Simulation summary

Co2PtTe4 (Fd-3m), neutral Te interstitial, 28-atom cell, from the pure elements / r²SCAN / formation enthalpy: 3.21 eV
AgVO3 (Im-3) / HSE / calculated E_g: 0.00 eV
MgHgZn2S4 (Cm) / GGA-PBEsol / volume: 21.4 Å³ per atom
LaNbMnGe₂ (I4̄m2, tetragonal) / PET-OMat-S (machine-learned potential) / K_0: 85 GPa